Computed values

Mo(110)/w-Al$_{0.67}$Sc$_{0.33}$N(0001)/Mo(110) capacitor in short circuit, 8 cation planes thick, ordered alloy with zigzag chains of the rarer cation, bcc Mo strained to fit the film, single domain, with Mg in place of all the outermost cations at its top interface, polarized toward the top interface, at the interface that the polarization points toward by r2SCAN+rVV10 (remark: not checked against measurements; an interface reacted; the film reconstructed here) => areal density of N(film)–Mo(electrode) contacts 14.5 per nm², shortest contact distance between film N and electrode Mo atoms 2.04 angstrom, average N(film)–Mo(electrode) contact distance 2.16 angstrom, areal density of Mg(film)–Mo(electrode) contacts 33.8 per nm², shortest contact distance between film Mg and electrode Mo atoms 2.71 angstrom, average Mg(film)–Mo(electrode) contact distance 3.18 angstrom